Within r2SCAN, a Cl(P) center in TaP (tantalum phosphide) (I4₁md) (1 in 18) is found to have a lattice constant a of 3.327 Å, a mean distance from the doped site to its 6 nearest neighbours of 2.577 Å and a change in volume per atom of -0.108 %.